Computed values

We ran rev-vdW-DF2 on SiH2Cl2(ads) on C54-TiSi2(111) (Si-term., 5.9 I/nm² preadsorbed) (in-plane cell area 1.36 nm²) (remark: the surface itself rearranges; the layer rearranges into a lower form than its reference) and found that its Cl–Si bond distance in the adsorbate is 2.06 Å and its longest silicon-hydrogen bond length in the adsorbate is 1.49 Å. When SiCl4* on Si-terminated tetragonal WSi2(112) with Cl* preadsorbed at 4.8 nm⁻² (in-plane cell area 1.24 nm²) is calculated with rev-vdW-DF2, the Cl–Si bond distance in the adsorbate is 2.04 Å.